Simulation summary

At the PBE level, a Se(S) center in AgBiS (space group Pnma, orthorhombic) (substitution level 1/8) shows a ΔE_sub of -0.08 eV.